{"compound": "CH3NH2(ads) → CH2NH2(ads) + H(ads) on the Mo(110) surface", "method": "r²SCAN+rVV10//rev-vdW-DF2", "remark": "not checked against measurements", "ΔE_r (each adsorbed species calculated separately) [eV]": -0.66}
{"compound": "gaseous Ta", "system": "name: tantalum atom", "method": "ωB97M-V//ωB97X-D3(BJ)", "remark": "not checked against measurements; the ion is at best metastable; an atom's spin-orbit lowering may be too small", "adiabatic electron affinity [eV]": -0.22}
{"compound": "monoclinic HfO2", "space_group": "P21/c", "system": "As on Hf's site, net spin 0 μB at charge -3 and 1 μB at charge -4", "method": "r2SCAN", "remark": "one charge is never the lowest (negative U); the same atoms are lower as another defect; a lower electronic state was found; it has rearranged away from the named sites; one vibration describes it poorly; one charge would lose its carrier to a band; from an extrapolated curve; such barriers missed their lab check, and real ones can be far lower", "Marcus barrier for electron capture in charge state -3 [eV]": 0.82}
{"compound": "beta-Si3N4", "system": "As_{i} center", "method": "r2SCAN", "nearest-neighbour distance d_NN of As (neighbour: N), charge +3 [angstrom]": 2.38, "nearest-neighbour distance d_NN of As (neighbour: N), charge +2 [angstrom]": 2.46, "nearest-neighbour distance d_NN of As (neighbour: N), charge 0 [angstrom]": 2.15, "nearest-neighbour distance d_NN of As (neighbour: N), charge -1 [angstrom]": 2.15, "nearest-neighbour distance d_NN of As (neighbour: Si), charge -3 [angstrom]": 2.34}
{"compound": "bimolecular surface reaction of WOF4 and SiH3 adsorbates to WOF3 and SiH3F adsorbates on the (110) face of tungsten", "method": "rev-vdW-DF2", "stretched W-F bond length in the TS geometry (bond breaking) [angstrom]": 2.45, "transition-state F–Si distance for the bond being formed [angstrom]": 2.06, "modulus of the imaginary harmonic frequency of the transition structure on a rigid slab [cm-1]": 221, "Bader charge on the adsorbate in the transition state (net) [e]": -1.87, "ZPE correction to the forward barrier [eV]": -0.01}
{"compound": "gas-phase reaction Si(CH3)3(NHSi(CH3)3) + Si(OH)(CH3)(OSiH3)2 → Si(CH3)(OSiH3)2(OSi(CH3)3) + Si(CH3)3(NH2)", "system": "second reactant: a molecular model of a silanol beside a methyl; surface modeled: a low-k organosilicate", "method": "ωB97M-V//ωB97X-D3(BJ)", "remark": "not checked against measurements", "H(TS) − H(separated reactants) at 298 K on the singlet (S = 0) surface [kJ/mol]": 57.5}
{"compound": "amorphous InGaZnO_x (In/Ga/Zn molar ratio 1/1/4)", "system": "O atom (bonded to 1 Ga and 2 Zn; to 1 Ga and 3 Zn without the defect; 3.32 Å from the defect) at an O vacancy holding one H (charge +1; as H on metal; the missing O was bonded to 1 In and 3 Zn; nearest metals Zn at 1.9 Å, Zn at 1.9 Å, Zn at 1.9 Å, In at 2.4 Å and Zn at 3.4 Å)", "method": "HSE06 on r²SCAN geometries", "remark": "such values missed their lab check; a learned potential made the glass", "¹⁷O quadrupole coupling constant (C_Q) [MHz]": -3.10}
{"compound": "NH2/NH3-terminated AlN(0001), with NH2 on 3/4 and NH3 on 1/4 of the topmost Al atoms", "system": "bis(cyclopentadienyl)dimethylhafnium adsorbed, A = 1.00 nm² per cell", "method": "r²SCAN+rVV10", "remark": "the polar slab has an unscreened field", "minimum H(molecule)–N(surface) distance [angstrom]": 2.58, "Bader net charge of the adsorbate [e]": -0.02}
{"compound": "rearranged form of amorphous Al2O3 with OH, after adsorbing 1.8 HF per nm²", "system": "reaction HF(g) → HF(surface, split or whole), 1.11 nm² cell", "method": "r²SCAN+rVV10", "remark": "not checked against measurements; a rebuilt layer, which a real surface needn't reach; one patch of a glass that a learned potential made", "mean reaction energy between zero coverage and this coverage [eV]": -1.62, "average reaction energy from 0.9 per nm² to this coverage [eV]": -1.30}
{"compound": "nitrogen-containing GeO2 on the (001) surface of germanium", "system": "O atom (bonded to 2 Ge at 1.75 to 1.76 Å with an angle of 131°; 5.4 Å into the amorphous GeO2 from the interface) in a stack", "method": "PBEsol ΔSCF on HSE06 geometries", "remark": "atoms' shifts narrowly missed their lab check; one small model of the interface; a final state kept from drawing electrons into an empty level", "ΔE_B(O 1s) referenced to the average line position inside the a-GeO2 layer [eV]": 0.22, "initial-state component of the oxygen 1s chemical shift from the mean peak position inside the amorphous GeO2 [eV]": 0.24, "final-state part of the O 1s CLS (vs. a-GeO2 interior mean) [eV]": -0.02}
{"compound": "amorphous InGaZnO_x (In/Ga/Zn molar ratio 1/3/6)", "system": "O atom (bonded to 1 Ga and 2 Zn; to 1 Ga and 3 Zn without the defect; 2.93 Å from the defect) at an O vacancy holding two H (charge 0; as two H on metals; the missing O was bonded to 1 Ga and 3 Zn; nearest metals Zn at 2.0 Å, Zn at 2.1 Å, Ga at 2.6 Å, Zn at 2.8 Å and Zn at 3.3 Å)", "method": "r2SCAN", "remark": "not checked against measurements; a learned potential made the glass; with the core hole its sign may differ", "O 1s binding energy shift in the initial-state approximation, relative to the O mean in the pristine film [eV]": -0.91, "defect-induced initial-state shift in the O 1s binding energy of the same atom [eV]": -0.75}
{"compound": "amorphous In-Ga-Zn oxide (In:Ga:Zn = 2:1:1)", "system": "O atom (neighbours Ga at 1.86 Å (which has 4 O), Ga at 1.98 Å (5 O), In at 2.19 Å (6 O)), defect-free, quenched sample 6", "method": "LAK ΔSCF on r²SCAN geometries", "remark": "not checked against measurements; a learned potential made the glass", "O 1s chemical shift in binding energy, referenced to the average of all O sites in the defect-free film [eV]": 0.17}
{"compound": "Hf1 O4 Zr1", "space_group": "Pc, no. 7", "system": "Pt_{Hf} center, spin state with total moment 1 μB for defect charge -5 and 0 μB for defect charge -6", "method": "HISS", "remark": "it has rearranged away from the named sites; one charge is never the lowest (negative U); an unsure charge correction; such values missed their lab check", "photon energy of vertical emission on electron capture at charge -5, if radiative [eV]": 0.38, "vertical photoionization energy for electron emission from charge state -6 [eV]": 2.61}
{"compound": "Ga1 In1 O4 Zn1", "space_group": "P2/m, no. 10", "system": "(W_{In}–V_{In}) defect complex, Ga and Zn ordered in rows, charge 0, on the In site with 6 O at 2.15 to 2.21 Å and the In site with 6 O at 2.17 to 2.23 Å, atom: W with 6 O at 1.83 to 2.17 Å, part of the defect", "method": "r2SCAN", "ground-state q_Bader(W) [e]": 3.03}
{"compound": "amorphous In-Zn oxide (In:Zn = 1:5)", "system": "O atom (bonded to 4 Zn; 2.98 Å from the defect) at an O vacancy holding one H (charge -1; as H on metal; the missing O was bonded to 4 Zn; nearest metals Zn at 1.8 Å, Zn at 1.9 Å, Zn at 2.1 Å, Zn at 2.7 Å and Zn at 3.1 Å)", "method": "r2SCAN", "remark": "not checked against measurements; a learned potential made the glass; it may ionize in a larger cell; metals trap two of the electrons, and in HSE06 such forms are almost never as stable as charge +1; without the cell's charged background, about 0.2 eV higher per unit of positive charge; with the core hole its sign may differ", "O 1s binding energy shift in the initial-state approximation, relative to the O mean in the pristine film [eV]": 0.18, "defect-induced initial-state shift in the O 1s binding energy of the same atom [eV]": 0.00}
{"compound": "reaction of adsorbed Al(CH3CH(CH2)CH3)2 with adsorbed TiBr4 to form adsorbed Al(CH3CH(CH2)CH3)2Br and TiBr3 on the Al-terminated (110) surface of γ-TiAl", "method": "harmonic transition-state theory on optB88-vdW//rev-vdW-DF2", "remark": "the same calculation in rev-vdW-DF2 missed its lab check on barriers; the program warned about an electronic state; close to its periodic image, so may depend on the cell's size", "log10(k_rev/s⁻¹) at 300 °C, per site at unit coverages": 12.2}
{"compound": "I4 Zr1", "space_group": "C2/c, no. 15", "method": "RPBE//rev-vdW-DF2", "remark": "not checked against measurements; has imaginary modes", "formation energy (from solid Zr and I₂ gas) [eV per atom]": -0.93}
{"compound": "the reaction MoH2(Cp)* → MoH2* + (Cp)* on Si-terminated tetragonal MoSi2(112)", "method": "optB88-vdW//rev-vdW-DF2", "remark": "the same calculation in rev-vdW-DF2 missed its lab check; a much lower path may exist; the saddle is mainly another motion than the bond's breaking", "barrier height from the adsorbed reactant to the transition state [eV]": 1.62}
{"compound": "bare Ru(0001)", "system": "HfCl4 adsorbed on a full inhibitor layer of butanoic acid (bound by nPrCOOH → C4H7O2* + ½ H2; 6.3 per nm²), less one molecule per cell,, 1.57 nm² cell", "method": "rev-vdW-DF2//r²SCAN+rVV10", "remark": "not checked against measurements", "adsorption energy for molecular (undissociated) adsorption, negative if favourable [eV]": -0.30}
{"compound": "pristine (10-10)-oriented slab of wurtzite-phase ZnO", "system": "surface Zn atom (bonded to 3 O, and to N of the adsorbate; 0.1 Å above the adsorbate-free surface's top heavy atom; one of 2 alike) beside the adsorbed product of the step Hf(NEtMe)4 → Hf(NEtMe)3* + NEtMe*, adsorbate coverage of 0.75 per nm²", "method": "r²SCAN on r²SCAN+rVV10 geometries", "remark": "the product may have lower forms", "ground-state partial charge on Zn from Bader analysis [e]": 1.24, "Bader charge on Zn in the core-hole state, including the charge of the hole [e]": 1.79}
{"compound": "dissociative electron capture by gaseous HfClBr to give HfCl + Br⁻", "method": "PBE0-D3(BJ)//ωB97X-D3(BJ)", "remark": "not checked against measurements", "thermochemical threshold at 0 K [eV]": 1.32}
{"compound": "monoclinic (P21/c) ZrO2 with Y on 6.25% of the cation sites and compensating vacancies on 1.56% of the O sites", "system": "clamped to the polar phase's (001) plane at -3% biaxial strain, in its own lowest orientation, one quasi-random Zr30Y2O63 cell", "method": "r2SCAN", "remark": "not checked against measurements", "shortest edge length of the pseudo-cubic unit cell [angstrom]": 4.935, "length of the middle pseudocubic axis [angstrom]": 5.137, "longest cell edge in the pseudocubic setting [angstrom]": 5.492}
{"compound": "chd adsorbed on Al-terminated Al3Ti(110)", "system": "chd: 1,3-cyclohexadiene", "method": "rev-vdW-DF2", "remark": "this method missed its lab check", "adsorption energy E_ads (negative = bound) [eV]": -0.79, "reaction energy of formation from gaseous CH4 and gaseous H2 [eV]": 5.76}
{"compound": "the gas-phase dissociation SiH(NH2)2 → Si(NH2)2 + H", "method": "B2GP-PLYP-D3(BJ)//ωB97X-D3(BJ)", "remark": "not checked against measurements", "bond dissociation energy at 0 K [eV]": 1.69}